{"formula": "P-3m1 La2O3(0001) on Fdd2 Au2O3(010)", "xc": "r²SCAN+rVV10 with HSE06 band edges", "valence offset (film less substrate) [eV]": -0.33, "conduction offset (film less substrate) [eV]": 2.44}
{"formula": "GaP (110) [F-43m] deposited on AlInP₂ (112) [P-4m2] [zincblende (110)], lattice match 2", "xc": "r²SCAN+rVV10 with HSE06 band edges", "remark": "not checked against measurements", "valence offset (film less substrate) [eV]": 0.17, "conduction offset (film less substrate) [eV]": 0.19}
{"formula": "MoS₂ (0001) [P6₃/mmc] deposited on Bi₂TeO₅ (100) [Aem2]", "xc": "r²SCAN+rVV10 with HSE06 band edges", "valence offset (film less substrate) [eV]": 0.41, "conduction offset (film less substrate) [eV]": -1.23}
{"formula": "Ba₅Nb₄O₁₅ (0001) [P-3m1] deposited on MgAl₂O₄ (111) [Fd-3m]", "xc": "r²SCAN+rVV10 with HSE06 band edges", "valence offset (film less substrate) [eV]": -1.30, "conduction offset (film less substrate) [eV]": -4.47}
{"formula": "GeTe (11-20) [R3m] deposited on Lu₂O₃ (110) [Ia-3]", "xc": "r²SCAN+rVV10 with HSE06 band edges", "valence offset (film less substrate) [eV]": 3.24, "conduction offset (film less substrate) [eV]": -1.77}
{"formula": "Sc₂O₂S (0001) [P6₃/mmc] deposited on SnO₂ (110) [P4₂/mnm]", "xc": "r²SCAN+rVV10 with HSE06 band edges", "valence offset (film less substrate) [eV]": 2.70, "conduction offset (film less substrate) [eV]": 3.09}
{"formula": "P63/mmc BaNiO3(11-20) on F-43m CdTe(110)", "xc": "r²SCAN+rVV10 with HSE06 band edges", "valence offset (film less substrate) [eV]": -1.35, "conduction offset (film less substrate) [eV]": 0.55}
{"formula": "La₃TaO₇ (110) [Cmcm] deposited on Li₂Te (111) [Fm-3m]", "xc": "r²SCAN+rVV10 with HSE06 band edges", "valence offset (film less substrate) [eV]": -1.63, "conduction offset (film less substrate) [eV]": 0.38}